First-principles data

We ran RPBE//r²SCAN+rVV10 on the reaction O-Ge(OMe)3* + Se(SiMe3)2 → O-Ge(OMe)2(Se(SiMe3))* + SiMe3(OMe) (ligand swap with a co-reactant; following O-H* + Ge(OMe)4 → O-Ge(OMe)3* + MeOH; the grafted Ge is bonded to one O of the surface) on (101) surface of α-cristobalite SiO2 with 4.9 Q³ silanols per nm² (in-plane supercell area of 1.63 nm²) (remark: not checked against measurements) and found that its activation barrier (from the adsorbed state) is 1.48 eV, its transition-state energy (relative to the separated reactants) is 1.86 eV, its reverse barrier (from the adsorbed products) is 2.00 eV and its overall barrier (largest rise from any state to a later one, desorption included) is 1.86 eV.